Crystal	Symmetry	System	Method	Remark	Result
monoclinic (P21/c) HfO2 with Sc on 6.25% of the cation sites and compensating vacancies on 1.56% of the O sites	-	stress-free, one quasi-random Hf30Sc2O63 cell	HSE06	-	mean static relative permittivity at constant strain 16.8; lowest principal clamped static permittivity ε^S 14.4; second-largest principal static permittivity at constant strain 17.3; ε_max^S (static, largest principal value) 18.7
aqueous-phase [B(C₃H₂O₄)(OH)₂]−	-	tetrahedral, singlet, ligand bound by 2 carboxyl O; ligand, in any protonation state: malonate	B3LYP-D4/C-PCM with no outer waters	-	oxygen–hydrogen bond length for the most positive hydrogen 0.967 Å; ZPE 231.6 kJ/mol; CN(B) 4
SiH3(NEt2) adsorbed on a free monolayer of MoS2	-	molecular adsorbate, areal density 0.72 nm⁻²	r2SCAN+rVV10	-	deformation energy of the surface 0.00 eV; adsorbate contribution to the deformation energy 0.03 eV; adsorbate-surface interaction energy relative to the deformed fragments -0.54 eV; change in nonlocal dispersion energy on adsorption -0.39 eV
bare Mo(110)	-	reaction [C4H9S]* + Mo(PhEt)2 → [C4H9S]Mo(PhEt)* + PhEt (Mo(PhEt)2 = bis(ethylbenzene)molybdenum) at a full inhibitor layer of butanethiol (bound by BuSH → C4H9S* + ½ H2; 5.9 per nm²), 1.54 nm² cell, gas at 10 Pa	transition-state theory on optB88-vdW//r2SCAN+rVV10	not checked against measurements; a structure isn't fully relaxed; from a constrained structure, not a true saddle; its electronic state is in doubt; the final products' energy is unknown; with estimated vibrations	log10 of the net turnover frequency in s⁻¹ at 150 °C, neglecting competing reactions -89.0; log10 of the net turnover frequency in s⁻¹ at 250 °C, neglecting competing reactions -72.4; log10 of the net turnover frequency in s⁻¹ at 350 °C, neglecting competing reactions -61.1
Ga-Zn-O in the amorphous phase (Ga:Zn at. ratio 2:1)	-	O atom (bonded to 3 Ga at 1.78 to 1.93 Å), defect-free quenched configuration #1	HSE06 on r2SCAN geometries	such values missed their lab check; a learned potential made the glass	oxygen-17 quadrupolar coupling C_Q 5.54 MHz
amorphous multicomponent oxide with In, Ga and Zn cations in a mole ratio of 2:1:3	-	O atom (bonded to 2 In and 1 Zn; 1.88 Å from the defect) at interstitial H (charge +1; as a hydroxyl; nearest metals In at 2.3 Å, Zn at 2.5 Å, In at 2.6 Å, Zn at 3.0 Å and In at 3.1 Å)	HSE06 on r2SCAN geometries	such values missed their lab check; a learned potential made the glass	oxygen-17 quadrupolar coupling C_Q 4.27 MHz
gas-phase reaction Al(vinyl)Cl2 → AlHCl2 + C2H2	-	-	ωB97M(2)//PBE0-D3(BJ)	not checked against measurements	H_TS − H_reactants at 298 K, single step 212.4 kJ/mol
palladium silicide	P6̄2m	freestanding 0.32 nm (112̄0) film, asymmetric slab of 5 atomic layers, Pd-terminated top surface cut 0.44 Å above the next Pd plane	r2SCAN	-	density of states at the Fermi level 0.446 states/(eV atom)
beta-silicon nitride	-	Nᵢ, charge +2, spin 1/2, about Cs symmetry, nucleus: Si with 4 N at 1.68 to 1.94 Å, 2.48 Å from the atom with the most spin	r2SCAN on HSE06 geometries	the isotropic part lacks core polarization	²⁹Si isotropic hyperfine coupling constant -47.1 MHz; ²⁹Si anisotropic hyperfine parameter b (with A∥ = a + 2b) -7.91 MHz
amorphous InGaZnO4 (cooled at 3 K/ps)	-	In atom (with a share of the trapped electrons; neighbours O at 2.08, 2.26, 2.27 and 2.49 Å; nearest metal Ga at 2.61 Å; 1.78 Å from the defect) at an O vacancy (charge 0; the missing O was bonded to 1 In, 1 Ga and 1 Zn; nearest metals Ga at 1.5 Å, Zn at 1.8 Å, In at 1.8 Å, In at 3.4 Å and Zn at 3.4 Å)	HSE06 ΔSCF on r2SCAN geometries	not checked against measurements; a learned potential made the glass	XPS chemical shift ΔE_b of the In 3d level relative to its mean in the defect-free film -0.19 eV
N on O's site in amorphous In-Ga-Zn oxide (In:Ga:Zn = 2:1:1)	-	at an O site originally bonded to Ga at 1.84 Å, Zn at 1.86 Å, In at 2.14 Å	r2SCAN	a learned potential made the glass; not checked against measurements, and a related check on crystals missed; a single hole may be bound too weakly; one site in one model	(-/0) level's depth below the conduction band minimum 0.67 eV; (-/0) level relative to the valence band maximum 0.65 eV
Si(111) with every top Si atom bearing a single H	-	etch step (*Si)GeH2F → *SiH + GeHF(g) (GeHF leaving), cell area 1.15 nm²	ωB97M-V//r2SCAN+rVV10 with a CCSD(T) cluster correction	r2SCAN+rVV10 missed its lab check on desorption; other bonds change too	ΔE_rxn (to separated products) 1.50 eV
the aqueous cleavage of the Si-N bond of Si(OH)3-NHSi(OH)3 (a cluster model of silicon nitride) by OH⁻	-	3 further explicit waters, etchant at 1 mol/L, associative path	ωB97M-V/SMD//B3LYP-D4	this method missed its lab check	free energy of the product complex with respect to the isolated reactants at 25 °C -61.8 kJ/mol
amorphous Si₂N₂O with surface coverages of 1.7 nm⁻² for NH₂, 3.4 nm⁻² for OH and 3.4 nm⁻² for NH	-	reaction GeH4 → GeH3* + H* (with the H going to the surface's N or O, opening one of the surface's Si-N bonds), in-plane cell area 1.18 nm², pressure of the gas 10 Pa	transition-state theory on rev-vdW-DF2//r2SCAN+rVV10	this method missed its lab check on sticking probabilities; an unconfirmed saddle; its edge-sharing tetrahedra may be unusually reactive; one patch of a glass that a learned potential made; the product can fall back, so it assumes a further step that takes 1 s; the slab has a lower form; with estimated vibrations	log10 of the net turnover frequency in s⁻¹ at 150 °C, neglecting competing reactions -15.9; log10 of the net turnover frequency in s⁻¹ at 250 °C, neglecting competing reactions -12.7; log10 of the net turnover frequency in s⁻¹ at 350 °C, neglecting competing reactions -11.5; log10 of the net turnover frequency in s⁻¹ at 450 °C, neglecting competing reactions -11.6
clean RuAl(110) slab	-	C atom (bonded to 2 O and C, and to Ru of the surface) of intact adsorbed acetic acid, adsorbate coverage of 1.00 per nm²	PBEsol ΔSCF on r2SCAN+rVV10 geometries	not checked against measurements	C 1s binding energy shift with respect to C bound to 2 O and another C in gaseous AcOH (adsorbate-free surface's work function added) -3.40 eV
isolated neutral Cu–Ga atom pair	-	lowest-energy electronic solution found	scalar-relativistic r2SCAN	-	highest occupied molecular orbital (HOMO) energy at r = 0.6 Å -5.20 eV; highest occupied molecular orbital (HOMO) energy at r = 0.7 Å -6.32 eV; highest occupied molecular orbital (HOMO) energy at r = 0.8 Å -5.94 eV; highest occupied molecular orbital (HOMO) energy at r = 0.9 Å -5.41 eV; highest occupied molecular orbital (HOMO) energy at r = 1 Å -5.14 eV; highest occupied molecular orbital (HOMO) energy at r = 1.1 Å -4.67 eV